[SevenNet-l3i5 (machine-learned potential)] Cr8Pt [I4/mmm], in the unit cell of V8Pt: shear modulus (VRH average) = 28.99 GPa, Young's modulus (Voigt–Reuss–Hill average) = 80.31 GPa, elastic constant C11 = 173.5 GPa, elastic constant C12 = 107.2 GPa, elastic constant C13 = 90.09 GPa, elastic constant C33 = 138.8 GPa
[MACE-MPA-0 (machine-learned potential)] Fe3Zn [Immm]: shear modulus (VRH average) = 57.40 GPa, Young's modulus (Voigt–Reuss–Hill average) = 153.6 GPa, E − E(Fm-3m) = -9.63 meV atom⁻¹, Hill-averaged Poisson ratio = 0.338, speed of sound (longitudinal, polycrystalline) = 5.467 km s⁻¹, transverse wave speed c_T in a polycrystalline solid = 2.702 km s⁻¹
[BEEF-vdW] BiGaGeSe [P3m1]: shear modulus (VRH average) = 12.59 GPa, Young's modulus (Voigt–Reuss–Hill average) = 31.64 GPa, elastic constant C11 = 65.14 GPa, elastic constant C12 = 17.69 GPa, elastic constant C13 = 12.76 GPa
[MACE-MPA-0 (machine-learned potential)] Ir3V2Zn [P4/mmm]: shear modulus (VRH average) = 104.8 GPa, Young's modulus (Voigt–Reuss–Hill average) = 274.1 GPa, elastic constant C11 = 421.1 GPa, elastic constant C12 = 106.9 GPa, elastic constant C13 = 189.0 GPa, elastic constant C33 = 318.8 GPa
[PET-OMat-S (machine-learned potential)] Co2LuNi [P4/mmm]: shear modulus (VRH average) = 47.21 GPa, Young's modulus (Voigt–Reuss–Hill average) = 125.8 GPa, elastic constant C11 = 169.4 GPa, elastic constant C12 = 125.7 GPa, elastic constant C13 = 99.26 GPa, elastic constant C33 = 151.4 GPa
[SevenNet-l3i5 (machine-learned potential)] LaMg3Zr2 [P4/mmm]: shear modulus (VRH average) = 16.23 GPa, Young's modulus (Voigt–Reuss–Hill average) = 44.28 GPa, elastic constant C11 = 67.91 GPa, elastic constant C12 = 38.64 GPa, elastic constant C13 = 54.21 GPa, elastic constant C33 = 72.22 GPa
[r²SCAN] NaBiTi2O6 (sodium bismuth titanate) [C2/c]: shear modulus (VRH average) = 20.98 GPa, Young's modulus (Voigt–Reuss–Hill average) = 55.30 GPa, Hill-averaged Poisson ratio = 0.318, speed of sound (longitudinal, polycrystalline) = 4.161 km s⁻¹, transverse wave speed c_T in a polycrystalline solid = 2.151 km s⁻¹
[DFT-LDA] cubic NaTaO3 [Pm-3m]: shear modulus (VRH average) = 122.3 GPa, Young's modulus (Voigt–Reuss–Hill average) = 309.9 GPa, elastic constant C11 = 511.0 GPa, elastic constant C12 = 77.75 GPa, elastic constant C44 = 81.72 GPa
[SevenNet-0 (machine-learned potential)] Co7Cu4Li [Pmm2]: shear modulus (VRH average) = 48.67 GPa, Young's modulus (Voigt–Reuss–Hill average) = 131.1 GPa, Hill-averaged Poisson ratio = 0.346, speed of sound (longitudinal, polycrystalline) = 4.994 km s⁻¹, transverse wave speed c_T in a polycrystalline solid = 2.421 km s⁻¹, θ_D from the mean sound velocity = 361.8 K
[PET-OMAD-S (machine-learned potential)] CaCu6Ge2 [P4/mmm]: shear modulus (VRH average) = 36.83 GPa, Young's modulus (Voigt–Reuss–Hill average) = 98.24 GPa, elastic constant C11 = 167.2 GPa, elastic constant C12 = 28.32 GPa, elastic constant C13 = 90.56 GPa, elastic constant C33 = 147.3 GPa
[PBEsol+D3] AsClTe [P3m1]: shear modulus (VRH average) = 25.22 GPa, Young's modulus (Voigt–Reuss–Hill average) = 63.60 GPa, elastic constant C11 = 95.87 GPa, elastic constant C12 = 25.60 GPa, elastic constant C13 = 29.21 GPa
[MACE-MPA-0 (machine-learned potential)] Au2Cu3O6Y [C2/m]: shear modulus (VRH average) = 15.34 GPa, Young's modulus (Voigt–Reuss–Hill average) = 43.24 GPa, Hill-averaged Poisson ratio = 0.409, speed of sound (longitudinal, polycrystalline) = 3.793 km s⁻¹, transverse wave speed c_T in a polycrystalline solid = 1.486 km s⁻¹, θ_D from the mean sound velocity = 201.9 K
[SevenNet-l3i5+D3(BJ) (machine-learned potential)] LaNbO6Sr2 [C2/m], in the unit cell of Ba2LaNbO6: shear modulus (VRH average) = 30.93 GPa, Young's modulus (Voigt–Reuss–Hill average) = 83.52 GPa, Hill-averaged Poisson ratio = 0.350, speed of sound (longitudinal, polycrystalline) = 5.126 km s⁻¹, transverse wave speed c_T in a polycrystalline solid = 2.461 km s⁻¹, θ_D from the mean sound velocity = 324.5 K
[r²SCAN] VPO5 [P4/nmm], started as P4/n: shear modulus (VRH average) = 45.11 GPa, Young's modulus (Voigt–Reuss–Hill average) = 111.1 GPa, elastic constant C11 = 300.8 GPa, elastic constant C12 = 92.10 GPa, elastic constant C13 = 25.92 GPa
[PET-OMat-S (machine-learned potential)] Al2Cu5Ni [Pmmm]: shear modulus (VRH average) = 38.57 GPa, Young's modulus (Voigt–Reuss–Hill average) = 105.7 GPa, Hill-averaged Poisson ratio = 0.371, speed of sound (longitudinal, polycrystalline) = 5.088 km s⁻¹, transverse wave speed c_T in a polycrystalline solid = 2.305 km s⁻¹, θ_D from the mean sound velocity = 335.1 K
[BEEF-vdW] HfGeO4 (hafnium germanate) [Cmmm]: shear modulus (VRH average) = 110.6 GPa, Young's modulus (Voigt–Reuss–Hill average) = 280.9 GPa, Hill-averaged Poisson ratio = 0.270, speed of sound (longitudinal, polycrystalline) = 6.744 km s⁻¹, transverse wave speed c_T in a polycrystalline solid = 3.788 km s⁻¹
[PET-OMAD-S (machine-learned potential)] GeMo3Nb3Sn [R3]: shear modulus (VRH average) = 86.04 GPa, Young's modulus (Voigt–Reuss–Hill average) = 224.1 GPa, elastic constant C11 = 299.8 GPa, elastic constant C12 = 128.8 GPa, elastic constant C13 = 138.2 GPa, elastic constant C33 = 288.5 GPa
[PET-MAD-S 1.6 (machine-learned potential)] TaV4W5 [P4/mmm]: shear modulus (VRH average) = 74.76 GPa, Young's modulus (Voigt–Reuss–Hill average) = 200.2 GPa, elastic constant C11 = 323.0 GPa, elastic constant C12 = 154.3 GPa, elastic constant C13 = 148.3 GPa, elastic constant C33 = 316.8 GPa
[MACE-MPA-0+D3(BJ) (machine-learned potential)] BrCaO6Rh [P312], in the unit cell of SrRhO6Br: shear modulus (VRH average) = 25.45 GPa, Young's modulus (Voigt–Reuss–Hill average) = 63.86 GPa, elastic constant C11 = 115.3 GPa, elastic constant C12 = 41.59 GPa, elastic constant C13 = 14.11 GPa, elastic constant C33 = 55.84 GPa
[GFN1-xTB (tight binding)] SnSi4 [I41/amd]: shear modulus (VRH average) = 35.17 GPa, Young's modulus (Voigt–Reuss–Hill average) = 92.13 GPa, elastic constant C11 = 134.8 GPa, elastic constant C12 = 41.73 GPa, elastic constant C13 = 63.81 GPa, elastic constant C33 = 118.1 GPa
[SevenNet-0 (machine-learned potential)] Ga2In2PSb3 [R-3m]: shear modulus (VRH average) = 15.15 GPa, Young's modulus (Voigt–Reuss–Hill average) = 41.04 GPa, elastic constant C11 = 68.56 GPa, elastic constant C12 = 37.03 GPa, elastic constant C13 = 37.98 GPa, elastic constant C33 = 59.96 GPa
[MACE-MPA-0 (machine-learned potential)] Sc6Se4Te [C2/m]: shear modulus (VRH average) = 38.34 GPa, Young's modulus (Voigt–Reuss–Hill average) = 97.04 GPa, Hill-averaged Poisson ratio = 0.266, speed of sound (longitudinal, polycrystalline) = 4.970 km s⁻¹, transverse wave speed c_T in a polycrystalline solid = 2.807 km s⁻¹, θ_D from the mean sound velocity = 331.1 K
[SevenNet-l3i5 (machine-learned potential)] CoMo6Nb2 [C2/m]: shear modulus (VRH average) = 46.12 GPa, Young's modulus (Voigt–Reuss–Hill average) = 130.0 GPa, Hill-averaged Poisson ratio = 0.409, speed of sound (longitudinal, polycrystalline) = 5.593 km s⁻¹, transverse wave speed c_T in a polycrystalline solid = 2.190 km s⁻¹, θ_D from the mean sound velocity = 294.9 K
[optB88-vdW] LiVOsSn [F-43m]: shear modulus (VRH average) = 51.58 GPa, Young's modulus (Voigt–Reuss–Hill average) = 139.9 GPa, elastic constant C11 = 215.3 GPa, elastic constant C12 = 134.8 GPa, elastic constant C44 = 60.92 GPa
[r²SCAN] BaO8TiV2 [P-3m1]: shear modulus (VRH average) = 35.61 GPa, Young's modulus (Voigt–Reuss–Hill average) = 92.80 GPa, elastic constant C11 = 156.2 GPa, elastic constant C12 = 83.08 GPa, elastic constant C13 = 40.28 GPa
[SevenNet-l3i5 (machine-learned potential)] Lu3As2Se [P-3m1]: shear modulus (VRH average) = 40.84 GPa, Young's modulus (Voigt–Reuss–Hill average) = 104.1 GPa, elastic constant C11 = 131.2 GPa, elastic constant C12 = 47.66 GPa, elastic constant C13 = 56.40 GPa, elastic constant C33 = 110.7 GPa
[r²SCAN] BeS3SeZn3 [Cm]: shear modulus (VRH average) = 39.13 GPa, Young's modulus (Voigt–Reuss–Hill average) = 100.8 GPa, Hill-averaged Poisson ratio = 0.287, speed of sound (longitudinal, polycrystalline) = 5.606 km s⁻¹, transverse wave speed c_T in a polycrystalline solid = 3.062 km s⁻¹
[EAM (force field)] Pd3Au4 [Immm]: shear modulus (VRH average) = 35.85 GPa, Young's modulus (Voigt–Reuss–Hill average) = 100.7 GPa, Hill-averaged Poisson ratio = 0.404, speed of sound (longitudinal, polycrystalline) = 3.688 km s⁻¹, transverse wave speed c_T in a polycrystalline solid = 1.478 km s⁻¹, θ_D from the mean sound velocity = 197.8 K
[PET-MAD-S 1.6 (machine-learned potential)] At2Hg [I-42d]: shear modulus (VRH average) = 3.61 GPa, Young's modulus (Voigt–Reuss–Hill average) = 9.75 GPa, elastic constant C11 = 13.99 GPa, elastic constant C12 = 9.86 GPa, elastic constant C13 = 9.12 GPa, elastic constant C33 = 13.49 GPa
[PET-OMat-S (machine-learned potential)] CrIr2Te4 [C2/m]: shear modulus (VRH average) = 34.21 GPa, Young's modulus (Voigt–Reuss–Hill average) = 85.66 GPa, Hill-averaged Poisson ratio = 0.252, speed of sound (longitudinal, polycrystalline) = 3.305 km s⁻¹, transverse wave speed c_T in a polycrystalline solid = 1.903 km s⁻¹, θ_D from the mean sound velocity = 218.8 K
[PET-MAD-S 1.6 (machine-learned potential)] RbCaClBr2 [Cmcm]: shear modulus (VRH average) = 12.15 GPa, Young's modulus (Voigt–Reuss–Hill average) = 30.66 GPa, Hill-averaged Poisson ratio = 0.262, speed of sound (longitudinal, polycrystalline) = 3.388 km s⁻¹, transverse wave speed c_T in a polycrystalline solid = 1.924 km s⁻¹, θ_D from the mean sound velocity = 199.6 K
[PET-OMat-S (machine-learned potential)] Ca3Sr3Zn2 [P2/m]: shear modulus (VRH average) = 11.53 GPa, Young's modulus (Voigt–Reuss–Hill average) = 28.47 GPa, total energy with respect to the Pmma-ordered phase = -0.095 meV atom⁻¹, Hill-averaged Poisson ratio = 0.234, speed of sound (longitudinal, polycrystalline) = 3.421 km s⁻¹, transverse wave speed c_T in a polycrystalline solid = 2.015 km s⁻¹